Calculated properties

compound  symmetry  system  functional  remark  E_vac − E_HOMO on the Li-terminated side [eV]  E_vac − E_HOMO on the O-terminated side [eV]
(01-12) rhombohedral TaLiO3 surface  R3c, rhombohedral  LiNbO3-type, 18.7 Å thick slab, relaxed (1×1) surface cell, cleaved between atomic layers 1.03 Å apart, one face Li-terminated and the other O-terminated  DFT-r2SCAN  may depend on the slab's thickness; may be a surface state  6.00  5.11